Relaxed structures from a DFT study of interstitial H in amorphous In-W oxide (In:W = 14:1)

They can include metastable forms and reference structures, such as a clean host or a free molecule. Learned potentials proposed many of the starting structures, and made any amorphous part.

A periodic cell (HIn56O96W4, charge -1), relaxed in HSE06:
157
Lattice="12.7012 0 0 0 12.7012 0 0 0 12.7012" pbc="T T T"
O 5.737 11.08 0.24
In 4.229 7.367 0.398
O 1.443 2.693 0.461
O 7.877 7.55 0.458
O 8.848 10.592 0.502
O 2.236 12.03 0.476
O 7.064 3.104 0.682
In 6.283 0.35 0.812
O 3.017 9.064 0.784
In 3.064 1.283 0.921
O 0.739 6.144 1.059
In 3.856 10.847 1.181
In 12.175 1.89 1.304
In 5.439 4.362 1.264
In 11.403 5.34 1.344
O 0.11 9.191 1.293
In 10.439 9.133 1.429
In 1.993 4.493 1.522
In 0.367 11.411 1.532
O 9.478 4.668 1.731
O 5.546 8.638 1.744
O 3.674 5.92 1.8
In 8.718 2.767 1.925
O 3.838 3.195 1.883
In 8.405 6.378 2.176
O 4.503 12.543 2.21
O 12.444 3.772 2.334
O 10.637 7.115 2.336
O 11.026 11.055 2.3
In 8.989 11.826 2.254
O 7.603 0.715 2.414
O 10.232 1.406 2.459
O 0.195 0.493 2.552
O 6.571 5.445 2.584
In 0.541 7.575 2.608
O 7.187 10.529 2.897
H 9.475 9.299 2.957
O 2.557 1.567 3.214
W 6.211 9.107 3.339
O 1.683 11.065 3.326
O 7.607 7.912 3.436
O 1.98 4.167 3.659
O 2.234 7.858 3.681
O 8.004 3.281 3.831
O 12.605 5.911 3.852
W 3.579 2.84 3.988
In 3.622 6.439 4.03
O 5.096 1.844 4.051
O 4.819 10.248 4.093
O 4.484 4.521 4.159
O 12.36 8.771 4.241
In 10.921 10.297 4.348
In 4.644 12.305 4.294
In 1.224 0.205 4.355
In 10.788 1.047 4.42
W 0.061 4.018 4.357
O 9.332 11.809 4.423
In 6.529 4.728 4.537
In 10.867 6.891 4.513
O 5.147 7.801 4.47
O 12.696 2.184 4.563
O 8.894 5.857 4.601
In 7.289 1.542 4.691
O 11.009 4.097 4.729
In 1.601 9.576 4.715
O 11.964 12.143 5.033
O 9.851 8.627 5.335
O 6.958 9.365 5.445
O 6.515 12.51 5.527
O 3.007 12.661 5.5
In 9.145 3.998 5.623
In 8.003 7.513 5.594
O 9.32 1.823 5.734
O 3.057 2.749 5.716
In 8.098 11.036 5.839
O 6.615 3.09 5.959
O 0.711 4.396 6.022
O 6.59 6.06 6.133
In 4.958 9.182 6.138
O 3.311 6.158 6.284
O 2.87 8.986 6.286
O 0.931 10.797 6.426
O 10.948 6.417 6.544
O 10.822 10.571 6.724
O 0.721 0.618 6.855
O 4.601 10.974 7.07
W 12.127 11.8 7.121
In 2.599 4.326 7.189
In 2.813 1.024 7.35
In 10.697 8.386 7.344
In 2.059 7.449 7.498
O 11.001 0.481 7.641
In 5.198 6.226 7.618
O 8.593 7.664 7.634
O 11.235 3.281 7.698
O 8.494 3.992 7.658
O 0.116 8.254 7.662
In 2.648 10.693 7.705
In 11.979 5.207 7.8
In 5.989 12.292 7.769
O 7.672 10.872 7.851
In 9.474 2.029 8.006
In 6.216 2.847 7.95
O 4.577 4.21 8.038
O 4.749 1.287 8.069
In 12.686 1.996 8.217
O 5.545 8.382 8.176
O 1.235 5.669 8.33
O 7.602 1.105 8.393
O 1.945 2.708 8.373
O 12.565 11.276 8.763
In 8.498 5.732 8.855
In 7.511 8.948 8.908
O 2.485 9.031 9.001
O 2.538 12.29 8.968
O 3.648 6.463 9.101
O 10.581 5.692 9.325
O 6.403 5.824 9.395
O 10.746 9.021 9.423
In 0.227 9.26 9.477
O 5.752 12.13 9.87
In 4.15 8.244 10.005
O 9.69 2.35 10.114
O 5.85 2.87 10.147
O 0.034 1.281 10.169
In 4.696 4.724 10.216
In 7.774 12.337 10.184
O 8.504 7.455 10.255
In 4.596 1.038 10.406
O 9.847 12.125 10.362
O 0.056 4.25 10.466
In 1.51 5.893 10.462
O 7.8 10.148 10.622
In 10.699 7.274 10.786
O 0.207 7.521 10.758
In 10.645 4.11 10.934
O 8.39 4.671 10.94
In 1.443 2.815 10.963
In 1.294 12.299 10.968
O 2.664 1.179 11.129
O 2.841 4.38 11.058
O 0.926 10.286 11.138
In 9.865 10.253 11.087
In 10.914 0.943 11.238
In 7.616 2.805 11.359
In 7.206 6.422 11.521
O 2.788 7.336 11.51
O 5.57 8.228 11.529
O 7.715 0.805 11.907
O 10.829 5.752 12.147
O 5.406 5.497 12.183
O 10.779 8.844 12.158
In 1.271 8.617 12.343
O 4.832 1.351 12.501
O 10.851 2.603 12.549
O 12.313 12.675 12.511
In 7.04 9.511 12.629

A periodic cell (HIn56O96W4, charge -1), relaxed in r2SCAN:
157
Lattice="12.7012 0 0 0 12.7012 0 0 0 12.7012" pbc="T T T"
O 5.562 10.949 0.285
O 2.091 12.096 0.332
O 1.412 2.722 0.427
In 4.227 7.435 0.443
O 7.894 7.497 0.468
In 6.197 0.215 0.614
O 7.092 3.279 0.558
O 8.835 10.346 0.627
In 3.058 1.317 0.888
O 2.889 9.03 0.936
O 0.757 6.441 1.034
In 5.462 4.376 1.313
In 11.4 5.507 1.349
In 0.252 11.396 1.263
In 12.195 2.148 1.427
In 10.433 9.067 1.441
O 12.699 9.28 1.362
In 3.623 10.858 1.38
In 1.993 4.609 1.453
O 9.493 4.746 1.679
O 7.752 0.751 1.825
O 3.668 5.941 1.804
O 5.618 8.566 1.779
In 8.657 2.801 1.868
O 3.814 3.24 1.875
O 12.64 4.048 2.239
In 8.334 6.372 2.2
In 8.826 11.777 2.193
O 4.421 12.597 2.181
O 0.023 0.401 2.377
O 10.527 7.218 2.431
O 10.42 1.929 2.513
O 6.516 5.511 2.674
In 0.639 7.723 2.72
O 10.522 10.68 2.748
O 7.131 10.615 2.967
O 2.432 1.689 3.126
O 1.833 11.126 3.087
O 7.764 8.026 3.448
W 6.23 9.106 3.381
O 7.761 3.095 3.681
O 2.034 4.378 3.679
O 2.398 7.924 3.697
O 0.002 6.074 3.936
O 5.041 1.774 4.029
W 3.623 2.837 3.955
In 3.686 6.387 4.019
O 4.741 10.216 4.031
O 9.044 0.151 4.071
In 1.189 0.216 4.158
O 4.559 4.469 4.168
O 12.551 8.923 4.311
In 4.692 12.289 4.321
In 10.821 1.359 4.437
O 0.111 2.289 4.438
W 0.228 4.139 4.374
O 11.093 4.235 4.518
O 5.22 7.77 4.462
In 6.683 4.629 4.614
In 10.828 6.686 4.553
In 1.806 9.735 4.614
O 8.812 5.736 4.69
In 10.984 10.226 4.7
H 9.159 12.147 4.756
In 7.455 1.523 4.933
O 11.874 12.291 5.067
O 2.926 0.001 5.386
O 9.961 8.416 5.38
O 6.932 9.334 5.509
In 7.961 7.479 5.622
O 6.477 12.486 5.569
O 3.012 2.769 5.687
O 9.406 2.103 5.856
O 6.472 3.023 5.991
In 9.605 4.234 6.052
O 0.703 4.432 6.09
In 8.241 10.894 6.121
O 6.558 6.035 6.197
In 4.974 9.125 6.184
O 3.332 6.142 6.295
O 2.88 8.978 6.251
O 1.002 10.914 6.309
O 10.803 6.073 6.628
O 11.06 10.429 6.848
O 4.532 10.993 6.919
O 0.678 0.716 6.982
In 2.633 4.283 7.213
W 12.203 11.864 7.167
In 2.783 1.055 7.264
In 1.974 7.435 7.332
In 10.649 8.228 7.439
O 11.16 3.264 7.554
O 10.968 0.411 7.742
In 5.181 6.213 7.691
O 8.56 7.646 7.68
O 0.037 8.1 7.651
In 2.628 10.661 7.66
In 5.894 12.296 7.71
O 8.377 3.939 7.806
In 9.419 1.935 8.046
In 6.22 2.866 7.984
In 12.049 5.121 8.036
O 4.697 1.319 8.05
O 4.548 4.213 8.108
O 7.521 10.8 8.094
O 5.506 8.371 8.234
O 7.534 1.047 8.317
O 1.315 5.665 8.339
In 12.61 2.063 8.438
O 1.942 2.684 8.416
O 0.078 11.268 8.77
In 8.442 5.695 8.925
O 2.425 8.963 8.929
O 2.66 12.261 8.92
In 7.512 8.889 9.08
O 3.668 6.426 9.259
O 10.536 5.681 9.361
O 6.374 5.813 9.478
O 10.767 8.978 9.457
In 0.212 9.205 9.477
O 5.643 12.04 9.819
O 12.551 3.827 9.959
In 4.147 8.315 10.008
In 7.734 12.136 10.011
O 9.653 2.262 10.128
O 5.827 2.877 10.145
O 9.82 12.059 10.153
O 0.045 1.041 10.335
In 4.604 1.031 10.343
In 4.668 4.692 10.304
O 8.492 7.385 10.319
In 1.751 6.058 10.374
O 0.232 7.439 10.724
In 1.503 12.168 10.726
In 10.664 7.246 10.8
O 7.896 10.085 10.781
In 10.6 4.017 10.932
In 1.391 2.791 10.953
O 8.424 4.624 10.968
O 2.675 1.201 11.063
O 2.719 4.416 11.172
O 0.953 10.215 11.172
In 10.829 0.775 11.275
In 7.614 2.717 11.3
In 10.044 10.417 11.341
O 2.825 7.472 11.545
O 5.583 8.206 11.53
In 7.18 6.338 11.583
O 7.592 0.691 11.68
O 11.105 5.649 12.064
O 5.329 5.512 12.225
O 10.846 8.744 12.184
In 1.152 8.498 12.432
O 4.813 1.432 12.455
O 11.008 2.498 12.455
O 11.397 11.838 12.528
In 6.986 9.456 12.642

A periodic cell (HIn56O96W4, charge -1), relaxed in HSE06:
157
Lattice="12.7012 0 0 0 12.7012 0 0 0 12.7012" pbc="T T T"
O 5.598 10.965 0.299
O 2.121 12.116 0.331
O 1.441 2.736 0.442
In 4.229 7.446 0.444
O 7.842 7.487 0.454
In 6.209 0.237 0.599
O 7.094 3.255 0.566
O 8.836 10.328 0.631
O 2.919 9.065 0.903
In 3.058 1.325 0.953
O 0.749 6.43 1.049
In 0.29 11.412 1.245
In 5.472 4.373 1.305
O 0.023 9.293 1.335
In 3.66 10.88 1.343
In 12.195 2.157 1.444
In 11.385 5.507 1.356
In 10.473 9.076 1.44
In 1.988 4.625 1.475
O 7.818 0.723 1.736
O 9.479 4.754 1.709
O 3.666 5.958 1.794
O 5.609 8.576 1.802
In 8.647 2.803 1.9
O 3.826 3.262 1.895
O 12.626 4.052 2.239
In 8.313 6.385 2.17
In 8.806 11.742 2.214
O 4.426 12.59 2.203
O 0.049 0.41 2.353
O 10.513 7.225 2.418
O 10.425 1.962 2.535
O 6.532 5.479 2.669
In 0.617 7.713 2.713
O 10.493 10.659 2.764
O 7.157 10.573 2.984
O 2.434 1.709 3.134
O 1.827 11.135 3.102
W 6.224 9.096 3.399
O 7.731 7.981 3.471
O 7.696 3.051 3.677
O 2.017 4.393 3.671
O 2.368 7.913 3.689
O 12.667 6.072 3.922
O 5.016 1.793 4.048
W 3.622 2.86 3.962
In 3.677 6.401 4.014
O 4.782 10.232 4.049
O 9.023 0.164 4.071
In 1.189 0.216 4.151
O 4.548 4.489 4.174
O 12.54 8.942 4.268
In 4.678 12.299 4.333
In 10.811 1.357 4.443
O 0.101 2.304 4.431
W 0.219 4.141 4.374
O 11.096 4.241 4.542
O 5.185 7.785 4.459
In 6.684 4.624 4.613
In 10.799 6.649 4.55
In 1.778 9.727 4.601
O 8.812 5.705 4.745
In 10.97 10.212 4.703
H 9.138 12.168 4.75
In 7.465 1.531 4.994
O 11.87 12.306 5.057
O 2.922 0.031 5.387
O 9.973 8.383 5.382
O 6.924 9.306 5.519
In 7.963 7.463 5.637
O 6.451 12.509 5.581
O 3.011 2.797 5.678
O 9.419 2.114 5.868
O 6.5 3.047 6.018
In 9.63 4.235 6.095
O 0.711 4.444 6.066
In 8.228 10.88 6.12
O 6.528 6.049 6.173
O 2.872 8.978 6.226
In 4.967 9.122 6.187
O 3.326 6.15 6.311
O 0.995 10.925 6.288
O 10.832 6.065 6.649
O 11.071 10.424 6.82
O 4.525 10.976 6.929
O 0.662 0.705 6.997
In 2.635 4.295 7.211
W 12.191 11.866 7.156
In 2.775 1.054 7.268
In 1.975 7.439 7.325
In 10.67 8.208 7.429
O 11.181 3.25 7.581
O 0.059 8.121 7.641
In 2.611 10.645 7.629
O 10.948 0.388 7.729
In 5.19 6.204 7.692
O 8.572 7.635 7.683
In 5.871 12.288 7.711
O 8.407 3.944 7.827
O 4.691 1.312 8.05
In 6.198 2.849 7.991
In 9.424 1.935 8.066
O 4.549 4.217 8.107
In 12.054 5.105 8.062
O 7.507 10.796 8.094
O 5.517 8.358 8.235
O 7.536 1.052 8.306
O 1.309 5.673 8.341
O 1.936 2.692 8.367
In 12.63 2.057 8.45
O 0.049 11.252 8.743
In 8.459 5.688 8.946
O 2.446 8.953 8.911
O 2.634 12.239 8.871
In 7.529 8.882 9.067
O 3.684 6.421 9.265
O 10.55 5.667 9.384
O 10.786 8.938 9.438
O 6.384 5.803 9.474
In 0.213 9.202 9.47
O 5.63 12.049 9.808
O 12.566 3.805 9.98
In 4.154 8.306 9.996
In 7.719 12.129 9.994
O 9.673 2.259 10.144
O 5.821 2.886 10.149
O 9.792 12.066 10.209
O 0.06 1.026 10.328
In 4.667 4.695 10.297
O 8.492 7.378 10.316
In 4.638 1.044 10.37
In 1.767 6.075 10.366
O 0.252 7.451 10.738
In 1.533 12.176 10.687
In 10.675 7.246 10.803
O 7.887 10.08 10.772
In 10.617 4.009 10.944
O 2.685 1.208 10.984
In 1.402 2.791 10.983
O 8.426 4.621 10.978
O 2.717 4.421 11.129
O 0.993 10.228 11.135
In 10.867 0.768 11.274
In 7.612 2.734 11.302
In 10.017 10.433 11.385
O 2.835 7.475 11.545
O 5.562 8.218 11.535
O 7.495 0.719 11.611
In 7.169 6.337 11.563
O 11.078 5.648 12.077
O 5.339 5.497 12.217
O 10.818 8.75 12.177
O 11.062 2.482 12.446
In 1.188 8.531 12.413
O 4.771 1.406 12.483
O 11.42 11.83 12.527
In 6.987 9.453 12.632

A periodic cell (HIn56O96W4, charge -1), relaxed in r2SCAN:
157
Lattice="12.7012 0 0 0 12.7012 0 0 0 12.7012" pbc="T T T"
O 5.622 11.046 0.241
O 1.442 2.674 0.44
In 4.205 7.309 0.384
O 7.882 7.572 0.439
O 8.701 10.652 0.475
O 2.219 12.023 0.466
O 7.097 3.113 0.651
In 6.296 0.283 0.812
O 2.989 9.021 0.82
In 3.086 1.279 0.884
O 0.754 6.157 0.982
In 10.528 9.152 1.139
O 0.056 9.157 1.185
In 12.177 1.901 1.283
In 5.445 4.319 1.251
In 3.775 10.826 1.302
In 11.431 5.392 1.35
In 1.98 4.468 1.503
In 0.354 11.468 1.498
O 9.527 4.693 1.742
O 5.471 8.555 1.738
O 3.652 5.871 1.797
In 8.77 2.771 1.858
O 3.846 3.155 1.89
In 8.406 6.383 2.144
O 11.076 11.067 2.162
O 4.498 12.55 2.236
O 12.515 3.788 2.312
O 10.6 7.222 2.256
In 8.902 11.669 2.309
O 7.617 0.68 2.435
O 10.29 1.488 2.437
O 6.561 5.462 2.548
O 0.147 0.512 2.619
In 0.573 7.607 2.552
O 9.408 9.555 2.912
O 6.938 10.542 2.95
O 2.522 1.582 3.211
H 8.709 8.929 3.203
O 1.736 11.05 3.249
O 7.559 7.923 3.426
W 6.047 9.044 3.36
O 2.271 7.867 3.637
O 2.022 4.251 3.685
O 8.032 3.274 3.78
O 12.582 5.953 3.761
W 3.594 2.814 3.999
In 3.537 6.338 4.043
O 5.093 1.799 4.077
O 4.627 10.171 4.115
O 4.525 4.479 4.165
O 12.387 8.781 4.21
W 0.079 4.039 4.341
In 10.954 10.308 4.258
In 4.694 12.258 4.321
In 1.258 0.189 4.358
In 10.822 1.037 4.367
O 9.359 11.881 4.437
In 6.567 4.706 4.5
O 8.881 5.874 4.543
In 10.866 6.934 4.466
O 5.103 7.732 4.505
In 7.353 1.493 4.632
O 0.029 2.223 4.596
O 11.017 4.143 4.672
In 1.666 9.578 4.691
O 11.989 12.118 5.016
O 9.83 8.646 5.353
O 6.921 9.356 5.454
O 6.553 12.465 5.522
O 3.023 12.618 5.507
In 9.165 4.003 5.595
In 7.987 7.501 5.598
O 9.363 1.837 5.714
O 3.029 2.73 5.736
In 8.171 10.981 5.846
O 6.644 3.045 5.916
O 0.695 4.483 6.024
O 6.609 6.016 6.137
In 4.949 9.159 6.196
O 3.281 6.126 6.266
O 2.862 8.957 6.322
O 0.932 10.767 6.398
O 10.89 6.396 6.5
O 10.784 10.582 6.743
O 0.744 0.617 6.822
O 4.602 10.979 7.082
W 12.122 11.789 7.089
In 2.574 4.318 7.203
In 2.828 1.035 7.342
In 10.676 8.371 7.335
In 2.055 7.422 7.539
O 11.012 0.485 7.635
O 8.467 3.978 7.646
In 5.193 6.207 7.595
O 8.581 7.643 7.641
O 11.22 3.298 7.661
O 0.087 8.205 7.674
In 2.634 10.71 7.703
In 11.967 5.232 7.769
In 6.031 12.287 7.751
In 6.241 2.845 7.921
O 7.718 10.858 7.865
In 9.472 2.023 7.98
O 4.568 4.19 8.026
O 4.765 1.278 8.059
In 12.665 1.99 8.181
O 5.558 8.38 8.19
O 7.616 1.082 8.381
O 1.929 2.709 8.416
O 1.211 5.647 8.395
O 12.623 11.287 8.737
In 8.48 5.713 8.842
In 7.536 8.953 8.927
O 3.629 6.49 9.036
O 2.446 9.065 9.039
O 2.556 12.308 8.99
O 10.58 5.705 9.322
O 6.381 5.819 9.4
O 10.728 9.024 9.434
In 0.207 9.283 9.463
O 5.787 12.085 9.86
In 4.158 8.256 9.976
O 0.013 1.293 10.149
O 9.668 2.35 10.098
O 5.856 2.857 10.126
In 4.677 4.7 10.202
In 7.83 12.266 10.178
O 8.494 7.435 10.259
In 4.622 1 10.394
O 9.906 12.047 10.399
In 1.427 5.895 10.538
O 0.013 4.269 10.588
O 7.842 10.11 10.649
In 10.637 7.317 10.754
O 0.131 7.575 10.811
In 1.441 2.809 10.926
O 8.383 4.664 10.931
In 1.29 12.323 10.927
In 10.596 4.151 10.978
O 2.688 1.184 11.15
O 2.824 4.394 11.07
In 10.876 0.954 11.243
O 0.816 10.332 11.167
In 7.628 2.758 11.324
In 9.929 10.189 11.265
In 7.182 6.406 11.525
O 2.781 7.331 11.467
O 5.562 8.194 11.518
O 7.738 0.759 11.904
O 5.375 5.481 12.179
O 10.747 5.869 12.173
In 1.324 8.655 12.3
O 12.336 0.093 12.533
O 4.882 1.361 12.494
O 10.759 2.643 12.568
In 6.963 9.511 12.608

A periodic cell (HIn56O96W4, charge -1), relaxed in HSE06:
157
Lattice="12.7012 0 0 0 12.7012 0 0 0 12.7012" pbc="T T T"
O 5.671 11.057 0.226
In 4.203 7.321 0.378
O 7.838 7.545 0.435
O 1.462 2.688 0.453
O 8.687 10.633 0.481
O 2.232 12.039 0.474
O 7.099 3.119 0.663
In 6.312 0.296 0.818
O 3.012 9.048 0.776
In 3.083 1.288 0.916
O 0.742 6.151 1.014
In 10.555 9.161 1.147
O 0.078 9.157 1.182
In 3.819 10.845 1.206
In 12.175 1.916 1.294
In 5.447 4.337 1.253
In 11.416 5.398 1.349
In 1.977 4.484 1.519
In 0.356 11.474 1.511
O 9.508 4.709 1.739
O 3.651 5.891 1.786
O 5.458 8.576 1.761
In 8.749 2.794 1.899
O 3.853 3.177 1.89
In 8.388 6.389 2.144
O 10.607 7.226 2.244
O 11.071 11.065 2.171
O 4.505 12.522 2.234
O 12.496 3.802 2.313
In 8.873 11.621 2.32
O 7.634 0.663 2.429
O 10.302 1.562 2.468
O 0.173 0.526 2.589
O 6.569 5.438 2.565
In 0.547 7.601 2.561
O 9.416 9.536 2.913
O 6.944 10.528 2.985
O 2.536 1.588 3.207
H 8.715 8.919 3.201
O 1.674 11.053 3.289
O 7.547 7.918 3.431
W 6.042 9.042 3.376
O 2.235 7.857 3.65
O 2.008 4.239 3.672
O 8.002 3.278 3.807
O 12.556 5.946 3.768
W 3.591 2.825 3.99
In 3.53 6.359 4.046
O 5.09 1.824 4.06
O 4.655 10.179 4.149
O 4.502 4.5 4.157
O 12.366 8.785 4.205
W 0.065 4.037 4.338
In 10.941 10.314 4.274
In 4.667 12.262 4.308
In 1.241 0.194 4.352
In 10.798 1.047 4.379
O 9.336 11.855 4.441
In 6.534 4.706 4.518
In 10.861 6.939 4.473
O 5.083 7.743 4.5
O 0.023 2.229 4.574
O 8.9 5.881 4.56
In 7.325 1.509 4.662
O 11.019 4.13 4.702
In 1.632 9.57 4.7
O 11.967 12.144 5.011
O 9.83 8.63 5.36
O 6.908 9.329 5.461
O 6.519 12.482 5.518
O 3.019 12.657 5.491
In 9.155 4.004 5.583
In 7.997 7.496 5.606
O 9.344 1.839 5.713
O 3.046 2.747 5.715
In 8.097 10.99 5.81
O 6.629 3.055 5.941
O 0.704 4.475 6
O 6.595 6.033 6.122
In 4.936 9.164 6.201
O 3.282 6.13 6.276
O 2.853 8.957 6.313
O 0.94 10.792 6.391
O 10.944 6.423 6.507
O 10.833 10.561 6.714
O 0.733 0.614 6.822
O 4.59 10.97 7.106
W 12.125 11.794 7.088
In 2.578 4.319 7.193
In 2.822 1.02 7.344
In 10.699 8.375 7.332
In 2.057 7.423 7.536
O 11.007 0.474 7.628
O 8.513 3.999 7.622
In 5.202 6.198 7.6
O 8.595 7.636 7.644
O 11.249 3.28 7.686
O 0.111 8.235 7.679
In 2.623 10.693 7.708
In 11.967 5.213 7.76
O 7.691 10.85 7.83
In 6.015 12.274 7.774
In 6.209 2.814 7.929
In 9.476 2.035 7.982
O 4.573 4.189 8.026
O 4.755 1.258 8.071
In 12.682 1.974 8.192
O 5.566 8.368 8.187
O 7.617 1.092 8.381
O 1.935 2.703 8.369
O 1.207 5.653 8.377
O 12.592 11.276 8.726
In 8.494 5.706 8.844
In 7.545 8.948 8.907
O 3.645 6.479 9.038
O 2.467 9.046 9.029
O 2.523 12.293 8.968
O 10.589 5.688 9.321
O 6.394 5.803 9.394
O 10.74 9.003 9.442
In 0.209 9.28 9.469
O 5.798 12.109 9.874
In 4.158 8.237 9.973
O 9.692 2.344 10.096
O 5.853 2.857 10.136
O 0.038 1.293 10.154
In 4.682 4.702 10.194
In 7.832 12.277 10.196
O 8.498 7.422 10.258
In 4.64 1.013 10.426
In 1.434 5.893 10.516
O 9.89 12.047 10.45
O 0.037 4.265 10.589
O 7.848 10.105 10.625
In 10.649 7.295 10.743
O 0.141 7.572 10.811
O 8.392 4.653 10.928
In 1.305 12.328 10.94
In 1.45 2.812 10.956
In 10.621 4.135 10.967
O 2.827 4.392 11.026
O 2.696 1.188 11.124
O 0.874 10.327 11.138
In 10.908 0.947 11.234
In 7.627 2.773 11.336
In 9.919 10.175 11.274
In 7.187 6.39 11.511
O 2.775 7.322 11.47
O 5.545 8.201 11.518
O 7.706 0.784 11.89
O 5.386 5.474 12.172
O 10.766 5.847 12.157
In 1.332 8.659 12.293
O 12.356 0.072 12.519
O 4.864 1.333 12.522
O 10.815 2.628 12.541
In 6.975 9.497 12.586

A periodic cell (In56O96W4), relaxed in r2SCAN:
156
Lattice="12.7012 0 0 0 12.7012 0 0 0 12.7012" pbc="T T T"
O 5.471 10.973 0.181
O 1.429 2.608 0.415
In 4.153 7.282 0.383
O 7.863 7.616 0.414
O 2.182 11.962 0.402
In 6.225 0.183 0.714
O 7.092 3.205 0.656
In 3.069 1.233 0.909
O 0.764 6.097 0.94
O 2.938 8.976 0.887
O 0.115 9.143 1.206
In 12.166 1.862 1.347
In 5.446 4.338 1.333
In 11.448 5.312 1.444
In 10.686 8.999 1.431
In 0.328 11.397 1.421
In 1.994 4.402 1.489
In 3.683 10.796 1.477
O 3.624 5.844 1.81
O 5.486 8.317 1.774
In 8.696 2.696 1.926
O 3.837 3.137 1.919
O 9.53 4.636 1.852
O 7.708 0.626 2.052
In 8.372 6.348 2.071
O 7.303 10.204 2.06
O 10.902 10.914 2.147
O 4.441 12.62 2.19
O 12.577 3.729 2.312
O 10.465 7.186 2.348
O 0.215 0.401 2.533
In 0.807 7.537 2.494
O 10.306 1.42 2.595
O 6.553 5.505 2.617
In 9.153 12.081 2.72
W 6.331 9.082 3.144
O 1.884 11.033 3.18
O 2.503 1.605 3.282
O 7.749 7.915 3.408
O 7.786 3.093 3.716
O 2.02 4.265 3.697
O 12.645 5.957 3.677
O 2.397 7.85 3.668
O 5.025 10.363 3.704
W 3.648 2.822 4.023
In 3.77 6.388 4.01
O 12.505 8.796 4.038
O 9.074 10.439 4.018
O 5.088 1.774 4.126
O 4.597 4.46 4.171
In 1.212 0.171 4.327
In 4.672 12.337 4.322
W 0.198 4.032 4.373
O 5.205 7.852 4.406
In 11.035 10.16 4.441
In 10.876 6.648 4.469
O 0.035 2.215 4.63
O 11.09 4.236 4.574
In 6.741 4.682 4.58
In 1.695 9.569 4.627
In 10.749 1.337 4.673
O 8.833 5.775 4.698
O 8.971 0.152 4.779
In 7.445 1.6 5.049
O 11.847 12.164 4.955
O 10.073 8.342 5.333
O 6.963 9.446 5.342
In 8.002 7.58 5.543
O 2.953 12.545 5.52
O 6.428 12.502 5.604
O 3.041 2.734 5.764
In 8.214 11.121 5.811
O 9.439 2.341 5.988
O 6.49 3.124 6.059
In 9.574 4.396 6.12
O 0.711 4.492 6.054
O 6.579 6.128 6.131
In 5.029 9.121 6.099
O 3.336 6.125 6.247
O 2.891 8.976 6.245
O 0.81 10.728 6.327
O 10.857 6.083 6.64
O 10.668 10.563 6.662
O 0.673 0.579 6.802
O 4.586 10.927 6.965
W 12.031 11.785 7.032
In 2.602 4.319 7.206
In 2.778 1.054 7.33
In 10.67 8.201 7.339
O 10.939 0.512 7.549
In 2.113 7.41 7.476
In 5.212 6.211 7.619
O 8.577 7.703 7.622
O 0.069 8.068 7.619
In 2.614 10.725 7.56
In 5.931 12.271 7.714
O 11.211 3.368 7.801
O 8.368 4.056 7.885
O 7.715 10.908 7.888
In 6.186 2.885 8.039
O 4.699 1.286 8.108
In 9.42 2.098 8.13
O 4.517 4.222 8.124
In 12.058 5.232 8.124
In 12.619 1.956 8.175
O 5.57 8.441 8.179
O 7.561 1.117 8.373
O 1.861 2.713 8.399
O 1.32 5.669 8.452
O 12.438 11.22 8.682
In 7.504 9.024 8.93
O 2.422 9.089 8.949
O 2.436 12.265 8.898
In 8.429 5.813 8.958
O 3.655 6.555 9.027
O 10.767 8.977 9.352
In 0.259 9.223 9.37
O 10.529 5.81 9.453
O 6.328 5.869 9.476
O 5.686 12.041 9.815
In 4.154 8.327 9.928
In 7.723 12.353 10.08
O 12.669 1.293 10.159
O 9.615 2.444 10.212
O 5.809 2.897 10.186
O 9.851 12.298 10.183
In 4.622 4.751 10.261
O 8.427 7.553 10.268
In 4.59 1.009 10.388
O 12.659 4.304 10.479
In 1.418 5.936 10.612
In 10.034 10.392 10.679
O 0.114 7.598 10.807
O 7.882 10.244 10.766
In 1.403 2.825 10.905
In 10.59 7.38 10.909
In 1.279 12.318 10.897
O 8.355 4.754 11.028
O 2.64 1.184 11.069
In 10.546 4.222 11.082
O 2.768 4.422 11.147
O 0.72 10.345 11.088
In 10.855 1.037 11.285
In 7.579 2.819 11.373
O 2.777 7.405 11.434
In 7.1 6.461 11.533
O 5.526 8.204 11.491
O 7.656 0.769 11.815
O 5.32 5.507 12.234
In 1.333 8.737 12.246
O 10.389 9.088 12.152
O 10.765 5.892 12.301
O 12.21 0.005 12.528
O 4.832 1.351 12.466
O 10.794 2.673 12.643
In 6.855 9.473 12.606
